Computed values

PBEsol on HSE06 geometries predicts that a Si dangling bond (backed by three Si, a model of the Pb1 centre) (charge -1; 0.3 Å into the Si from the interface; nearest its centre are Si at 0.0 Å, Si at 2.3 Å and Si at 2.4 Å) in a stack of SiO2/Si(001) system with nitrogen incorporation (remark: atoms' shifts narrowly missed their lab check; one small model of the interface) has an initial-state Si 2p BE shift due to the defect for the atom with the lower of 2 distinct values 4.0 Å from its center of -0.44 eV, a defect-induced initial-state Si 2p binding-energy shift for one atom 4.0 Å from the defect center (higher-valued of 2 site types at that distance) of -0.35 eV, a change in initial-state O 1s binding energy caused by the defect at one atom 4.1 Å from its centre of -0.35 eV and a change in initial-state O 1s binding energy caused by the defect at one atom 4.2 Å from its centre of -0.35 eV.

PBEsol ΔSCF on r2SCAN+rVV10 geometries predicts that a surface Mo atom (bonded to 10 Mo, and to O and C of the adsorbate; level with the adsorbate-free surface's top heavy atom; one of 3 alike) beside intact adsorbed tricarbonyl(1,3-cyclohexadiene)ruthenium on adsorbate-free Mo (110) facet (coverage 0.89 per nm²) (remark: its lab check passed, but had no case like this) has a Mo 3d5/2 BE (vs. EF, one-point calibration to experiment) of 227.85 eV and a Mo 3d5/2 CLS relative to the substrate component of -0.05 eV.

B2GP-PLYP-D3(BJ)//ωB97X-D3(BJ) predicts that the gas-phase dissociative ionization e⁻ + MoCl5(SMe2) → MoCl5 + Me2S⁺ + 2 e⁻ (remark: not checked against measurements) has a thermodynamic threshold (T = 0 K) of 9.51 eV.

r2SCAN+rVV10 gives a shorted capacitor of polar (Pca21) Hf0.5Zr0.5O2 (001) between Si-ended MoSi2(001) electrodes (8 cation planes thick, ordered alloy, tetragonal MoSi2 strained to fit the film, abrupt single-domain model, polarization counted from cubic fluorite, polarized from bottom to top, with one O moved from the film's outermost layer into the electrode at the top interface, one per 53 Å², neutral cell) (remark: not checked against measurements) a relaxed vacancy–Zr nearest-neighbor distance of 1.87 Å, a relaxed vacancy–Si nearest-neighbor distance of 2.66 Å, a relaxed vacancy–O nearest-neighbor distance of 1.99 Å, a relaxed vacancy–Hf nearest-neighbor distance of 2.27 Å, a distance from the moved O to the nearest Si (after relaxation) of 1.78 Å and a distance from the moved O to the nearest Mo (after relaxation) of 2.15 Å.

r2SCAN + T-matrix and Boltzmann transport predicts that a Mg substitutional in diamond-cubic Ge [Fd-3m] (charge -2, no free-carrier scattering) (remark: this method missed its lab check on dopants that give free carriers) has a κL at 300 K with 1 × 10¹⁷ defects/cm³ of 60.3 W m-1 K-1, a phonon heat conductivity for 1 × 10¹⁸ defects per cubic centimetre at 300 K of 59.5 W m-1 K-1, a lattice thermal conductivity κl (300 K, 1e19 defects/cm³) of 53.7 W m-1 K-1, a phonon thermal conductivity at 300 K and a defect density of 1 × 10²⁰ cm⁻³ of 35.7 W m-1 K-1 and a phonon heat conductivity for 1 × 10²¹ defects per cubic centimeter at 300 K of 14.8 W m-1 K-1.

transition-state theory on r2SCAN+rVV10 gives MoF6 adsorbed on a full inhibitor layer of (dimethylamino)trimethylsilane (bound by SiMe3(NMe2) + H* → SiC3H9* + C2H7N; 2.8 per nm²) on amorphous SiO2 surface with an OH density of 4.1 nm⁻² (1.45 nm² cell, gas at 10 Pa) (remark: not checked against measurements; one patch of a glass that a learned potential made; the slab has a lower form; with estimated vibrations) a common logarithm of the fraction of sites occupied by the intact molecule at equilibrium at 400 °C, disregarding reactions of -9.6.

ωB97M(2)//PBE0-D3(BJ) predicts that the gas-phase reaction Zn(OEt)2 + NH3 → Zn(NH2)(OEt) + EtOH (remark: not checked against measurements; the saddle lies below the separated products; the reactants first form a complex; the barrier from the reactants' complex may be much higher) has an enthalpy of activation at 298 K (one step, relative to separated reactants) of -3.3 kJ/mol.

r2SCAN+rVV10 gives one Re atom on free-standing monolayer 1H-MoS2 with a vacancy of one Mo and all its six S neighbours (where it lands, in a periodic sheet of 74 atoms) an absolute HOMO level on the vacuum scale, atom side of -5.83 eV and an energy of the lowest unoccupied state referenced to the atom-side vacuum level of -5.39 eV.

DFT-r2SCAN gives the (110) surface of AuAl2 in the fluorite structure after adsorption of one N atom per simulation cell (153 Å² surface cell) (remark: not checked against measurements; the bare face reconstructs in this cell; includes a change of the whole surface's reconstruction) a k∥-conserving fraction of electron reflection of 0.47 and an electron band-switching probability on reflection of 0.36.

B2GP-PLYP-D3(BJ)//ωB97X-D3(BJ) predicts that the gas-phase dissociative ionization e⁻ + ZnMeI → ZnI⁺ + CH3 + 2 e⁻ (remark: not checked against measurements) has a thermodynamic threshold (T = 0 K) of 11.26 eV.

rev-vdW-DF2//r2SCAN+rVV10 gives the removal of one surface atom as SiBr(g) on HBr-covered Si(100), 3.4 molecules/nm² adsorbed on the clean p(2×2) buckled-dimer reconstruction (1.18 nm² cell) (remark: not checked against measurements; an upper bound) an energy of removal at the most favourable site found, using surface ligands where any are needed of 5.92 eV.

B2GP-PLYP-D3(BJ)//ωB97X-D3(BJ) predicts that gaseous c-C4F7 (name: heptafluorocyclobutyl radical) (remark: not checked against measurements) has a vertical IE of 10.76 eV, an EA_v of 2.23 eV and a first VDE of the corresponding monoanion of 3.89 eV.

r2SCAN+rVV10 gives the band of the bend of OH bonded to two Hf (the 2nd highest in wavenumber of 5 such; one mode per cell) at the reacting site after the step O-HfCl3* + H2O → O-HfCl2(OH)* + HCl (earlier: HfCl4 binds at O-H and loses Cl as HCl) on hydroxylated monoclinic HfO2(-111), with 2.3 terminal OH and 2.3 bridging OH per nm² (1.3 nm² cell) (remark: such values missed their lab check in r2SCAN+rVV10; the product may have lower forms) a harmonic normal-mode frequency of 775 cm-1.

DFT-r2SCAN predicts that a Ga atom (neighbours O at 1.86, 1.89, 1.91 and 2.04 Å; H at 1.81 Å; nearest metal In at 3.04 Å; 1.81 Å from the defect) at interstitial H (charge -1; as H on metal; nearest metals Ga at 1.8 Å, In at 2.0 Å, Zn at 2.4 Å, In at 2.5 Å and Ga at 2.8 Å) in amorphous In-Ga-Zn oxide (In:Ga:Zn = 3:2:1) (remark: not checked against measurements; a learned potential made the glass; usually not the lowest form at this charge; includes a lasting rearrangement of the glass; without the cell's charged background, about 0.2 eV higher per unit of positive charge; with the core hole its sign may differ) has an initial-state Ga 1s binding energy relative to the average for gallium in the defect-free film of 0.02 eV and an initial-state gallium 1s core-electron binding energy minus that of the same atom without the defect of -0.04 eV.

a mean-field microkinetic model on optB88-vdW//rev-vdW-DF2 (worse than guessing on published processes) predicts that an AB-type thermal ALD process for Al3Ta on Al-terminated Al3Ta(110) (A = TaCp(CO)4, B = AlH(CH3)2) (doses: 10 Pa for 2 s then 100 Pa for 10 s, with 5 s purges) (remark: this model missed its lab check; the model has no sink for the precursor's carbon, so any that stays limits growth; no growth of Al3Ta, with solid C favoured; that may be false, as this functional puts deposition too far uphill; the co-reactant alone keeps depositing its own metal; not yet steady) has a net Al GPC at 200 °C of 0.23 atoms/nm² and a net Ta GPC at 200 °C of 0.00 atoms/nm².

r2SCAN ΔSCF gives a Ga atom (neighbours O at 1.89, 1.91, 1.96, 1.98 and 2.13 Å; nearest metal Ga at 3.14 Å) in amorphous InGaZnO4 (defect-free, quenched sample 5) (remark: not checked against measurements; a learned potential made the glass) a Ga 2p core-level binding energy shift relative to the Ga average in the defect-free film of 0.39 eV.

LAK on r2SCAN geometries predicts that an O atom (bonded to 4 In; 3.38 Å from the defect) at interstitial H (charge +1; as a hydroxyl; nearest metals In at 2.4 Å, In at 2.7 Å, In at 2.8 Å, In at 2.9 Å and In at 3.3 Å) in amorphous ternary oxide containing indium and zinc in a mole ratio of 2 to 1 (remark: such values missed their lab check; a learned potential made the glass; the sign means little, as η is near 1) has a ¹⁷O quadrupole coupling constant (C_Q) of -2.76 MHz.

ωB97X-D3(BJ) predicts that gaseous Si(GeH3)F3 (name: trifluoro(germyl)silane) has a zero-point energy EZP of 0.912 eV, a smallest harmonic wavenumber of 95 cm-1 and a highest ν_harm of 2209 cm-1.

harmonic transition-state theory on RPBE//rev-vdW-DF2 gives NH3* + I* → NH2* + HI* on the Si-terminated (10-11) surface of hexagonal MoSi2 (remark: the surface itself rearranges) a log10(kf/s⁻¹) at 200 °C, per site at unit coverages of -0.9, a log10(kf/s⁻¹) at 300 °C, per site at unit coverages of 1.5 and a log10(kf/s⁻¹) at 400 °C, per site at unit coverages of 3.2.

a collision-limit estimate on CCSD(T)//PBE0-D3(BJ) gives the gas-phase reaction [Ba(NMe2)2]2 → 2 Ba(NMe2)2 (remark: not checked against measurements) a log10 of an upper bound on the high-pressure rate constant in s⁻¹ at 200 °C of -5.6, a log10 of an upper bound on the high-pressure rate constant in s⁻¹ at 300 °C of -1.3 and a log10 of an upper bound on the high-pressure rate constant in s⁻¹ at 400 °C of 1.7.

one-shot HSE06 on r2SCAN+rVV10 orbitals and geometries predicts that a free-standing (011) slab of polar orthorhombic (Pca21) ZrO2 with 8 cation layers (polar axis c, at +1.5% biaxial strain, bare, faces named by its polarization as cut) (remark: not checked against measurements; the film left that phase as it relaxed, and what it became depends on the search) has a slab excess energy over the equally strained bulk, divided by the combined area of both faces of 1.182 J/m^2 and an energy with respect to strain-free monoclinic bulk (P21/c) of 440.1 meV per cation.

PBE0-D3(BJ) predicts that gaseous Si(NMe2) has a r(Si-N) between the central atom and the ligand of 1.710 Å, an intrinsic atomic orbital charge on the central Si of 0.20 e and a Bader charge of the central Si atom of 0.74 e.

r2SCAN+rVV10 predicts that the reaction N-H* + HfI4 → N-HfI3* + HI on OH- and NH-terminated β-Si3N4(0001) (6.0 OH/nm², 6.0 NH/nm²) (1.50 nm² cell) (remark: this method missed its lab check on barriers; other bonds change too; the saddle may be that of another motion; the slab has a lower form) has an apparent barrier (transition state vs. separated reactants) of 0.92 eV.

DD-r2SCAN predicts that N on C's site next to a vacancy of C in 4H-SiC [P63mc] (in its lowest form at each charge) (remark: not checked against measurements) has a trace of the relaxation volume tensor for q = +1, EF at the VBM of -4.7 Å3, a V_rel (q = +1, EF = CBM) of -4.3 Å3, a dE_f/dε_∥ ((001) biaxial strain, tension positive, charge state +1, EF = E_VBM) of 119 meV/%, a strain sensitivity of the defect formation energy under [100] uniaxial tensile stress, signed minimum over orientations (q = +1, Fermi level at VBM) of -12 meV/% and a maximum strain derivative of the defect formation energy over orientations, uniaxial tension along [100], charge state +1, Fermi level at the VBM of 145 meV/%.

DFT-r2SCAN predicts that Be and Ti co-doped wurtzite GaN (8.33% and 8.33% of cation sites, respectively) (stress-free, one quasi-random Ga40Be4Ti4N48 cell) (remark: the same calculation in r2SCAN+rVV10 missed its lab check) has a high-frequency dielectric constant perpendicular to the c axis of 5.64 and an ε∞ (E ∥ c) of 5.90.

PBE0-D3(BJ)//ωB97X-D3(BJ) gives gaseous Sn(iPr) (name: isopropyltin) (remark: not checked against measurements) a vertical IE of 6.64 eV, an adiabatic ionization energy (AIE) of 6.57 eV, an EA_v of 0.96 eV, an electron affinity E(optimized neutral) − E(optimized anion) of 1.07 eV and a first VDE of the corresponding monoanion of 1.06 eV.

DFT-r2SCAN gives Cl substituting for Co at the coincidence interface of B20 CoSi(001) with Ta-terminated WC-type TaN(0001) (substituting on the most compressed Co site, one solute atom per 1.54 nm², matched at 8:21 surface cells, rotated by 0°, TaN strained by -0.5% and -1.5%) (remark: not checked against measurements; an idealized interface, with no sites tried inside the TaN; the host has moments that may be an artifact; the interface was relaxed in a higher electronic state; the solute relaxes over 1 Å off that site) a solute segregation energy, referenced to a substitutional site in bulk CoSi (negative values favour segregation) of -1.58 eV.

DFT-r2SCAN predicts that an O vacancy in amorphous Ga-Zn oxide (Ga:Zn = 1:1) (162-atom sample no. 7) (remark: a learned potential made the glass; not checked against measurements) has a mean energy over all O sites relative to the most stable form found, charge +2, each only locally relaxed of 1.93 eV and a σE over all O sites (q = +2, each only locally relaxed) of 0.71 eV.

ωB97M-V//ωB97X-D3(BJ) gives cleavage of free Al(NH2)2⁺ into Al(NH2) and NH2 with the charge remaining on Al(NH2) (remark: not checked against measurements) a reaction energy for dissociation at 0 K of 4.48 eV.

DFT-r2SCAN gives a Zn atom (bonded to 4 O; 3.34 Å from the defect) at interstitial H (charge -1; as a hydroxyl; nearest metals Ga at 2.3 Å, In at 2.5 Å, Ga at 2.6 Å, In at 2.8 Å and Ga at 2.9 Å) in amorphous phase of In-Ga-Zn-O with 1:2:1 cation stoichiometry (remark: not checked against measurements; a learned potential made the glass; it may ionize in a larger cell; metals trap two of the electrons, and in HSE06 such forms are almost never as stable as charge +1; includes a lasting rearrangement of the glass; without the cell's charged background, about 0.2 eV higher per unit of positive charge; with the core hole its sign may differ) an initial-state Zn 1s binding energy relative to the average for zinc in the defect-free film of 0.11 eV and an initial-state zinc 1s core-electron binding energy minus that of the same atom without the defect of -0.31 eV.

r2SCAN-D4//PBE0-D3(BJ) gives the gas-phase reaction PbEt2 → PbEt + Et an enthalpy of bond dissociation at 298 K of 142.5 kJ/mol.

optB88-vdW on rev-vdW-DF2 geometries predicts that an ordered monolayer of the silanetriol C6H8O3Si (O-H* + R-Si(OH)3 → O-Si(OH)2R* + H2O, R = phenyl) on hydroxylated α-Al2O3(0001), with 15.3 bridging OH per nm² (remark: this kind of calculation missed its lab check; the silanes aren't cross-linked) has a grafting density that minimizes the energy per molecule (candidates 3.41 and 5.11) of 3.41 molecules/nm².